Formula	Symmetry	Functional	Modulus of rigidity (Hill average) [GPa]	Modulus of elasticity (Hill average) [GPa]	Elastic tensor component C11 [GPa]	Elastic tensor component C12 [GPa]	Elastic tensor component C13 [GPa]	Elastic tensor component C33 [GPa]
hexagonal BaO3Pd	P63mc	MACE-MPA-0 (machine-learned potential)	28.34	73.76	105.1	40.29	27.93	160.2
rhombohedral Hg7S2Se3Te2	R3m	PET-MAD-S 1.6+D3(BJ) (machine-learned potential)	12.34	34.08	68.65	37.66	34.49	77.06